## Ca₃Cr₂O₇ in I4/mmm, #139
r²SCAN+U results
electron density-of-states effective mass: 22 m₀
N_c at 300 K: 2.6e+21 cm^-3
CB1–CB2 separation within the CBM spin channel: 0.00 eV
hole effective mass: 2.4 m₀
m_dh*: 3.8 m₀
effective density of states at the valence band edge at 300 K: 1.8e+20 cm^-3

## La₂MgPt₃Zn₄ in P-4m2, #115
DFT (r2SCAN) results
G: 27.3 GPa
modulus of elasticity: 74.8 GPa
Poisson's ratio: 0.37
density ρ: 9.68 g/cm³
bulk modulus under hydrostatic loading: 97.7 GPa
Ranganathan–Ostoja-Starzewski anisotropy index: 0.48